Computed values

Q: What does PBE+D3(BJ) give for W3SnSe5Te3 (Pm, monoclinic) (-4.5% axial strain in the [010] direction)?
A: The length of lattice vector a is 6.307 angstrom, the b-axis length is 3.286 angstrom, the c lattice constant is 13.03 angstrom, the ρ is 8.902 g/cc, the average nearest-neighbor distance is 2.595 angstrom and the min. W–1NN distance is 2.528 angstrom.